Crystal & Symmetry & System & Method & Result \\
\hline
tetragonal TiTa₃ & #123 & neutral point defect V_Ta (next to 8 Ta), 32-site supercell & r²SCAN & mean outward shift of the defect site's first shell of neighbours -0.201 Å; largest shift of a host atom 0.202 Å \\
IrNi3 & P4/mmm & (110) surface, 11.0 Å film & DFT-LDA & net moment 0.3 μB/atom \\
rhombohedral Rh₃S₈ & #148 & point defect Br_S (4-fold site), 1 out of 24 & PET-MAD-S 1.6 (machine-learned potential) & substitution energy 1.3 eV \\
trigonal InAl₅N₅As & #156 & point defect C_N (site 1 of 5), 1 out of 15 & r²SCAN & lattice constant a 3.268 Å; lattice constant c 16.77 Å; mean distance from the doped site to its 4 nearest neighbours 1.941 Å; change in volume per atom 0.895 % \\